Formula & Space group & System & Method & Remark & Result \\
\hline
wurtzite aluminum nitride & - & vacancy–Ga defect pair (V$_\text{Al}$–Ga$_\text{Al}$), spin magnetic moments of 3 and 2 μB in charge states 0 and -1, respectively & HSE06 & the carrier changes its orbital on the way; such barriers missed their lab check, and real ones can be far lower & classical capture barrier from the configuration-coordinate curves (hole capture at charge -1) 0.93 eV; Marcus capture barrier (hole capture at charge -1) 0.71 eV \\
sapphire (alumina) & - & substitutional Mo on the Al site (Mo$_\text{Al}$), spin magnetic moments of 1 and 2 μB in charge states +2 and +1, respectively & HSE06 & from an extrapolated curve; such barriers missed their lab check, and real ones can be far lower & classical capture barrier from the configuration-coordinate curves (hole capture at charge +1) 0.28 eV \\
diamond cubic Si & Fd-3m & Ga on Si's site next to Ga on Si's site, net spin 1 μB at charge -1 and 0 μB at charge -2 & DD-r2SCAN & the pair isn't bound at some charges; from an extrapolated curve; such barriers missed their lab check, and real ones can be far lower & classical capture barrier from the configuration-coordinate curves (hole capture at charge -2) 1.10 eV \\
β-Ga2O3 & C2/m & C on O's site next to a vacancy of O, on the O site with 3 Ga neighbours at a mean 1.91 Å and the O site with 4 Ga neighbours at a mean 2.01 Å, net spin 0 μB at charge +2 and 1 μB at charge +1, in a metastable form at charge +2 & r2SCAN & one charge is never the lowest (negative U); the host also self-traps holes; such barriers missed their lab check, and real ones can be far lower & classical capture barrier from the configuration-coordinate curves (hole capture at charge +1) 0.00 eV; Marcus capture barrier (hole capture at charge +1) 0.00 eV \\
monoclinic HfO2 & P21/c & N on O's site next to a vacancy of O, on the O site with 3 Hf neighbours at a mean 2.08 Å and the O site with 3 Hf neighbours at a mean 2.08 Å, net spin 0 μB at charge +3 and 1 μB at charge +2, in a metastable form at charge +3 & HISS & a lower electronic state was found; one charge is never the lowest (negative U); the carrier changes its orbital on the way; one vibration describes it poorly; from an extrapolated curve; such barriers missed their lab check, and real ones can be far lower & classical capture barrier from the configuration-coordinate curves (electron capture at charge +3) 0.00 eV \\
IGZO (InGaZnO$_{4}$) & No. 10 & vacancy–Al defect pair (V$_\text{Ga}$–Al$_\text{Zn}$), cation-ordered cell, M = 1 μB at charge -1, M = 0 μB at charge -2 & HSE06 & one charge is never the lowest (negative U); the same atoms are lower as another defect; the carrier changes its orbital on the way; such barriers missed their lab check, and real ones can be far lower & classical capture barrier from the configuration-coordinate curves (electron capture at charge -1) 0.02 eV; Marcus capture barrier (electron capture at charge -1) 0.07 eV; Marcus capture barrier (hole capture at charge -2) 0.03 eV \\
beta-silicon nitride & No. 176 & C–C defect pair (C$_\text{Si}$–C$_\text{Si}$), spin magnetic moments of 1 and 0 μB in charge states -1 and -2, respectively, metastable in charge state -2 & DD-r2SCAN & one charge is never the lowest (negative U); such barriers missed their lab check, and real ones can be far lower & classical capture barrier from the configuration-coordinate curves (electron capture at charge -1) 0.44 eV; Marcus capture barrier (electron capture at charge -1) 0.11 eV \\
cubic indium oxide & - & O–H defect pair (O$_\text{i}$–H$_\text{i}$), spin magnetic moments of 1 and 0 μB in charge states +2 and +1, respectively, metastable in charge state +1 & DD-r2SCAN & the pair isn't bound at some charges; the host also self-traps holes; such barriers missed their lab check, and real ones can be far lower & classical capture barrier from the configuration-coordinate curves (hole capture at charge +1) 0.01 eV; Marcus capture barrier (hole capture at charge +1) 0.02 eV \\
rutile TiO2 & P42/mnm & Ru on Ti's site, net spin 3 μB at charge +1 and 2 μB at charge 0, in a metastable form at charge +1 & DD-r2SCAN & depends on the cell's size; from an extrapolated curve; such barriers missed their lab check, and real ones can be far lower & classical capture barrier from the configuration-coordinate curves (electron capture at charge +1) 0.27 eV \\
zinc blende SiGe & - & substitutional Au on the Si site (Au$_\text{Si}$), ordered alloy, total magnetic moment 1 μB for q = 0 and 0 μB for q = -1 & HSE06 & the spin is unsure; from an extrapolated curve; such barriers missed their lab check, and real ones can be far lower & classical capture barrier from the configuration-coordinate curves (hole capture at charge -1) 0.43 eV \\
zinc blende silicon carbide & - & substitutional Mo on the Si site (Mo$_\text{Si}$), spin magnetic moments of 1 and 2 μB in charge states +1 and 0, respectively & DD-r2SCAN & from an extrapolated curve; such barriers missed their lab check, and real ones can be far lower & classical capture barrier from the configuration-coordinate curves (hole capture at charge 0) 0.76 eV \\
magnesium oxide (MgO) & No. 225 & substitutional Ag on the Mg site (Ag$_\text{Mg}$), spin magnetic moments of 1 and 0 μB in charge states 0 and -1, respectively & DD-r2SCAN & such barriers missed their lab check, and real ones can be far lower & classical capture barrier from the configuration-coordinate curves (electron capture at charge 0) 1.98 eV; Marcus capture barrier (electron capture at charge 0) 2.31 eV; Marcus capture barrier (hole capture at charge -1) 0.91 eV \\
alpha-quartz silica & - & Zr–As defect pair (Zr$_\text{Si}$–As$_\text{Si}$), spin magnetic moments of 1 and 0 μB in charge states 0 and -1, respectively & HSE06 & one charge is never the lowest (negative U); such barriers missed their lab check, and real ones can be far lower & classical capture barrier from the configuration-coordinate curves (electron capture at charge 0) 0.58 eV; Marcus capture barrier (electron capture at charge 0) 0.63 eV; Marcus capture barrier (hole capture at charge -1) 0.41 eV \\
baddeleyite (zirconia) & - & substitutional Ag on the Zr site (Ag$_\text{Zr}$), spin magnetic moments of 0 and 1 μB in charge states -1 and -2, respectively & HSE06 & the host also self-traps holes; such barriers missed their lab check, and real ones can be far lower & classical capture barrier from the configuration-coordinate curves (hole capture at charge -2) 0.24 eV; Marcus capture barrier (hole capture at charge -2) 0.16 eV \\
wurtzite GaN & P63mc & Fe on Ga's site next to Zn on Ga's site, net spin 4 μB at charge 0 and 5 μB at charge -1, in a metastable form at charge 0 & HISS & from an extrapolated curve; such barriers missed their lab check, and real ones can be far lower & classical capture barrier from the configuration-coordinate curves (hole capture at charge -1) 0.07 eV \\
tetragonal strontium titanate & - & substitutional Mg on the Ti site (Mg$_\text{Ti}$), spin magnetic moments of 1 and 0 μB in charge states -1 and -2, respectively & HISS & one charge is never the lowest (negative U); depends on the cell's size; may include a distortion of the host itself; such barriers missed their lab check, and real ones can be far lower & classical capture barrier from the configuration-coordinate curves (electron capture at charge -1) 0.74 eV \\
bixbyite scandium oxide & - & substitutional Zr on the Sc site (Zr$_\text{Sc}$), at the Sc site with 6 O neighbors (average distance 2.12 Å), spin moment 1 μB in the 0 charge state and 0 μB in the -1 charge state & DD-r2SCAN & one charge is never the lowest (negative U); such barriers missed their lab check, and real ones can be far lower & classical capture barrier from the configuration-coordinate curves (electron capture at charge 0) 0.00 eV; Marcus capture barrier (electron capture at charge 0) 0.00 eV \\
cubic yttrium oxide & - & substitutional Cu on the Y site (Cu$_\text{Y}$), 6-fold O-coordinated Y site, mean distance 2.28 Å, total magnetic moment 2 μB for q = 0 and 1 μB for q = -1, metastable configuration for q = 0 & HISS & the host also self-traps holes; from an extrapolated curve; such barriers missed their lab check, and real ones can be far lower & classical capture barrier from the configuration-coordinate curves (hole capture at charge -1) 0.05 eV \\
HZO (HfZrO$_{4}$) & No. 7 & substitutional La on the Hf site (La$_\text{Hf}$), spin magnetic moments of 3 and 2 μB in charge states +2 and +1, respectively & HSE06 & the same atoms are lower as another defect; the spin is unsure; the host also self-traps holes; such barriers missed their lab check, and real ones can be far lower & classical capture barrier from the configuration-coordinate curves (hole capture at charge +1) 0.10 eV \\
hexagonal boron nitride & - & B-on-N antisite (B$_\text{N}$), spin magnetic moments of 1 and 0 μB in charge states +1 and 0, respectively & r2SCAN & one vibration describes it poorly; such barriers missed their lab check, and real ones can be far lower & classical capture barrier from the configuration-coordinate curves (hole capture at charge 0) 0.14 eV \\
cubic gallium phosphide & - & substitutional Mn on the Ga site (Mn$_\text{Ga}$), spin magnetic moments of 4 and 5 μB in charge states 0 and -1, respectively & DD-r2SCAN & from an extrapolated curve; such barriers missed their lab check, and real ones can be far lower & classical capture barrier from the configuration-coordinate curves (hole capture at charge -1) 0.29 eV \\
rutile SnO2 & P42/mnm & Bi on Sn's site, net spin 0 μB at charge +1 and 1 μB at charge 0 & HSE06 & such barriers missed their lab check, and real ones can be far lower & classical capture barrier from the configuration-coordinate curves (hole capture at charge 0) 0.57 eV \\
diamond-cubic Ge & Fd-3m & vacancy of Ge next to interstitial O, net spin 1 μB at charge -1 and 0 μB at charge -2 & DD-r2SCAN & such barriers missed their lab check, and real ones can be far lower & classical capture barrier from the configuration-coordinate curves (electron capture at charge -1) 0.00 eV; Marcus capture barrier (electron capture at charge -1) 0.00 eV; Marcus capture barrier (hole capture at charge -2) 0.40 eV \\
hexagonal lanthanum oxide & - & native O interstitial (O$_\text{i}$), spin magnetic moments of 1 and 0 μB in charge states -1 and -2, respectively & r2SCAN & one charge is never the lowest (negative U); such barriers missed their lab check, and real ones can be far lower & classical capture barrier from the configuration-coordinate curves (electron capture at charge -1) 0.75 eV \\